DFT results

With DFT (r2SCAN), we obtain for orthorhombic Rb$_{2}$Na$_{3}$TlO$_{4}$ (rubidium sodium thallium oxide) (Ibam) (remark: the crystal is unstable) an energy to give off O2 of 1.80 eV per molecule.
With r²SCAN+U, we obtain for tetragonal Ca$_{3}$CoFe$_{4}$O$_{12}$ (calcium cobalt iron oxide) (I4$_{1}$/acd) a volume of 12 Å³/atom.
With DFT (r2SCAN), we obtain for rhombohedral Ag$_{5}$Gd$_{2}$In$_{3}$O$_{10}$ (silver gadolinium indium oxide) (R$\bar{3}$m) a formation energy of -1.7 eV/atom.
With DFT (r2SCAN), we obtain for cubic Ni$_{7}$Os$_{6}$Be$_{16}$ intermetallic (Fm$\bar{3}$m) (spin polarization neglected) a density of 10.22 g/cm³, a cohesive energy of 5.17 eV/atom and a states at Fermi level of 0.372 per eV per atom.
With DFT (PBEsol), we obtain for trigonal Mg$_{13}$TlPb$_{5}$ intermetallic (P3m1) a volume of 26 Å³/atom.
With DFT (PBE), we obtain for C15 TiFe2 (Fd-3m) a formation energy of -0.3 eV/atom. Experimentally, TiFe2 (P63/mmc) has a formation enthalpy of -87.446 kJ/mol (298 K).
With hybrid DFT (HSE06), we obtain for orthorhombic Ra$_{2}$YInO$_{5}$ (radium yttrium indium oxide) (Ima2) a computed band gap of 3.1 eV.
With DFT (r2SCAN), we obtain for tetragonal Sc$_{2}$ZrAg intermetallic (P4/mmm) a density of 5.49 g/cm³, an energy above competing phases of 29 meV/atom, a cohesive energy of 4.27 eV/atom and a states at Fermi level of 1.00 per eV per atom.
Calculations on Sr3SnTeS7 (P63) with DFT (r2SCAN) yield an electronic permittivity by r2SCAN of 4.90.
Calculations on rhombohedral Ge$_{3}$As$_{4}$O$_{12}$ (R3) with DFT (PBE) yield a density of 2.40 g/cm³, an energy above competing phases of 12 meV/atom and a cohesive energy of 4.56 eV/atom.
Calculations on orthorhombic LaIrGa$_{2}$ intermetallic (Cmcm) with DFT (r2SCAN) yield a net magnetic moment of 0.0 μB/atom.
With DFT (PBE), we obtain for orthorhombic BaMg intermetallic (Cmcm) a formation energy of 0.0 eV/atom.